* S diffusion in fcc Cu along the Σ3 (111) symmetric tilt grain boundary with tilt axis [1-10]: RPBE (remark: the same calculation in r2SCAN missed its lab check) activation energy including any defect formation (along [1-10]) 1.27 eV, activation energy including any defect formation (along [11-2]) 1.27 eV, activation energy in the easiest direction minus the bulk's -0.01 eV, activation energy in the easiest direction minus the bulk's, plus the segregation energy -0.02 eV
* W self-diffusion along the Σ13 (431)[-111] symmetric tilt grain boundary in bcc W: r2SCAN (remark: this method missed its lab check) activation energy including any defect formation (along [-111]) 3.31 eV, activation energy including any defect formation (along [2-57]) 3.31 eV, activation energy in the easiest direction minus the bulk's -2.18 eV
* lattice diffusion of Cu in fcc Al: RPBE (remark: the same calculation in r2SCAN missed its lab check) activation energy including any defect formation 1.14 eV
* Cu self-diffusion along the coincidence interface of Cu(111) with C-terminated 3C-SiC(-1-1-1), matched at 13:9 surface cells, rotated by 13.9°, SiC strained by -1.4% and -1.4%: r2SCAN (remark: this method missed its lab check; an idealized interface) activation energy including any defect formation (along [-101]) 1.13 eV, activation energy including any defect formation (along [1-21]) 1.13 eV
* O grain-boundary diffusion in fcc Rh along the Σ5 (210)[001] symmetric tilt boundary: RPBE (remark: the same calculation in r2SCAN missed its lab check) activation energy including any defect formation (along [001]) 0.66 eV, activation energy including any defect formation (along [1-20]) 0.93 eV, activation energy in the easiest direction minus the bulk's -0.67 eV, activation energy in the easiest direction minus the bulk's, plus the segregation energy -2.04 eV
* diffusive transport of carbon along the Rh(111)/TiN(111) coincidence interface (TiN terminated by Ti), matched at 16:13 surface cells, rotated by 13.9°, TiN strained by -0.4% and -0.4%: PBEsol (remark: the same calculation in r2SCAN missed its lab check; an idealized interface; metastable, as the host can rebuild around the defect) activation energy including any defect formation (along [-101]) 2.35 eV, activation energy including any defect formation (along [1-21]) 2.35 eV, activation energy in the easiest direction minus the bulk's 0.53 eV, activation energy in the easiest direction minus the bulk's, plus the segregation energy -0.25 eV
* Mo self-diffusion along the Σ5 (210)[001] symmetric tilt grain boundary in bcc Mo: RPBE (remark: the same calculation in r2SCAN missed its lab check; may depend on the cell's width) activation energy including any defect formation (along [001]) 0.75 eV, activation energy including any defect formation (along [1-20]) 2.05 eV, activation energy in the easiest direction minus the bulk's -3.20 eV
* S diffusion in bulk fcc Ag: PBEsol (remark: the same calculation in r2SCAN missed its lab check) activation energy including any defect formation 1.38 eV
* Pd diffusion along the Σ7 (321)[-111] symmetric tilt grain boundary in fcc Au: r2SCAN (remark: this method missed its lab check; may depend on the cell's width) activation energy including any defect formation (along [1-45]) 1.01 eV, activation energy in the easiest direction minus the bulk's -0.44 eV, activation energy in the easiest direction minus the bulk's, plus the segregation energy -0.40 eV
* Ru diffusing along the (11-21) grain boundary with symmetric tilt about [1-100] in hexagonal close-packed Ru: PBEsol (remark: the same calculation in r2SCAN missed its lab check) activation energy including any defect formation (along [1-100]) 3.29 eV, activation energy including any defect formation (along [11-2-6]) 3.43 eV, activation energy in the easiest direction minus the bulk's -2.28 eV